{"compound": "Ni6TiGe", "space_group": "P4/mmm", "system": "neutral germanium-on-titanium antisite (Ge_Ti), 32-atom cell, from the pure elements", "method": "DFT-PBEsol", "E_f [eV]": 0.86}
{"compound": "Sn4Cu3Au", "space_group": "P-3m1", "system": "neutral tin vacancy (V_Sn) (site 2 of 4), 48-atom cell, from the pure elements", "method": "DFT-PBEsol", "E_f [eV]": 1.86}
{"compound": "Al5CoNb", "space_group": "P4/mmm", "system": "neutral niobium-on-cobalt antisite (Nb_Co), 28-atom cell, from the pure elements", "method": "rVV10", "E_f [eV]": 3.41}
{"compound": "GeSi5C5Sn", "space_group": "P2", "system": "neutral carbon vacancy (V_C) (site 2 of 3), 24-atom cell, from the pure elements", "method": "DFT-HSE06", "remark": "doubtful: it includes the strain energy of another functional's geometry", "E_f [eV]": 1.59}
{"compound": "Pt3Hf2Mg2", "space_group": "R3m", "system": "neutral platinum vacancy (V_Pt) (site 1 of 3), 28-atom cell, from the pure elements", "method": "DFT-r2SCAN", "E_f [eV]": 4.10}
{"compound": "AlGa2In4P7", "space_group": "Cm", "system": "neutral indium interstitial (In_i), 42-atom cell, from the pure elements", "method": "vdW-DF-cx", "remark": "doubtful: it includes the strain energy of another functional's geometry", "E_f [eV]": 4.02}
{"compound": "InB4Sb5", "space_group": "Cm", "system": "neutral lithium interstitial (Li_i), 30-atom cell, from the pure elements", "method": "PET-OMAD-S (machine-learned potential)", "E_f [eV]": -0.04}
{"compound": "Cd2SeTe", "space_group": "Pm", "system": "neutral copper interstitial (Cu_i), 24-atom cell, from the pure elements", "method": "DFT-r2SCAN", "E_f [eV]": 1.85}
{"compound": "GaCd2NaO4", "space_group": "I-42m", "system": "neutral oxygen vacancy (V_O), 40-atom cell, from the pure elements", "method": "r²SCAN+D3(BJ)", "E_f [eV]": 3.56}
{"compound": "Ag2Cu7", "space_group": "C2/m", "system": "neutral N interstitial, 27-atom cell, Ag-rich", "method": "MACE-MPA-0 (machine-learned potential)", "E_f [eV]": 1.74}
{"compound": "Sr3PdGa3", "space_group": "P-1", "system": "neutral Pd vacancy, 28-atom cell, from the pure elements", "method": "r²SCAN+SOC", "remark": "doubtful: it includes the strain energy of another functional's geometry", "E_f [eV]": 2.05}
{"compound": "CuIr3", "space_group": "P4/mmm", "system": "neutral copper-on-iridium antisite (Cu_Ir) (next to 12 Ir), 32-atom cell, Cu-rich", "method": "mBEEF", "remark": "doubtful: it includes the strain energy of another functional's geometry", "E_f [eV]": 1.17}
{"compound": "rubidium bisulfide", "space_group": "R3m", "system": "neutral rubidium interstitial (Rb_i), 36-atom cell, from the pure elements", "method": "optPBE-vdW", "remark": "doubtful: it includes the strain energy of another functional's geometry", "E_f [eV]": 1.90}
{"compound": "Zr3CN", "space_group": "R3m", "system": "neutral carbon vacancy (V_C), 35-atom cell, from the pure elements", "method": "DFT-PBEsol", "E_f [eV]": 2.38}
{"compound": "La7Mg", "space_group": "Fm-3m", "system": "neutral magnesium-on-lanthanum antisite (Mg_La) (next to 12 La), 32-atom cell, Mg-rich", "method": "DFT-PBEsol", "E_f [eV]": 0.14}
{"compound": "InSc7", "space_group": "Fm-3m", "system": "neutral indium-on-scandium antisite (In_Sc) (next to 2 In and 10 Sc), 32-atom cell, Sc-rich", "method": "DFT-PBEsol", "E_f [eV]": 0.20}